DFT results

| Compound | Space group | Case | Theory | Remark | Relative energy of the site coordinated by 4 Si, 0.9 Å from the fault centre towards the cation-terminated face [eV] | Relative defect energy ΔE at a site with 3 silicon and 3 carbon neighbours, 3.7 Å from the fault mid-plane on the cation-face side [eV] |
|---|---|---|---|---|---|---|
| SiC | P6$_{3}$mc, no. 186 | interstitial He at the (4,1) stacking fault on the (0001) plane, 4H polytype, Zhdanov numbers counted towards the Si face, charge 0, relative to its lowest site in the bulk | PBEsol on rescaled r2SCAN geometries (VASP) | not checked against measurements | 0.538 | -0.009 |